| Compound | Space group | System | Functional | Mean distance from Pd to its 12 nearest neighbours [Å] |
|---|---|---|---|---|
| orthorhombic Fe2Ni5Pd5 intermetallic | Pmma | 2/2 superlattice | r²SCAN | 2.685 |